First-principles data

According to PBEsol + Landauer transport, the (110) twin boundary in B20 CoSi (remark: the same calculation in r2SCAN missed its lab check on pure metals' clean boundaries; a lower structure may exist; sensitive to the cell, as the crystal has few channels; may not be converged) has a spin-up channel area-specific resistance of 21.8 fΩ m² and a RA of the spin-down channel alone of 60.3 fΩ m².
According to LDA + Landauer transport, Co at the Σ11 (113)[1-10] symmetric tilt grain boundary in fcc Rh (substituting for Rh, 8.35 solute atoms per nm²) (remark: the same calculation in r2SCAN missed its lab check on pure metals' clean boundaries; what a magnetic solute adds depends strongly on the functional; may not be converged) has a spin-up channel area-specific resistance of 0.641 fΩ m² and a RA of the spin-down channel alone of 0.677 fΩ m².
According to r2SCAN + Landauer transport, Co solute at the Cu Σ5(310)[001] STGB (fcc) (substitutional at Cu site, 4.95 solute atoms/nm²) (remark: this method missed its lab check on pure metals' clean boundaries; the functionals differ widely on the added resistance; what a magnetic solute adds depends strongly on the functional) has a spin-up channel area-specific resistance of 0.299 fΩ m² and a RA of the spin-down channel alone of 0.434 fΩ m².
At the LDA + Landauer transport level, NiAl (CsCl prototype) with Ni replaced by Co at the Σ5 [001](310) STGB (GB solute coverage = 3.86 atoms nm⁻²) (remark: the same calculation in r2SCAN missed its lab check on pure metals' clean boundaries; the solute hardly binds there; the solute's site lies off the boundary plane; what a magnetic solute adds depends strongly on the functional; the functionals differ on the solute's moment; may not be converged; its magnetic state is unsure) shows a spin-up channel area-specific resistance of 1.32 fΩ m² and a RA of the spin-down channel alone of 1.39 fΩ m².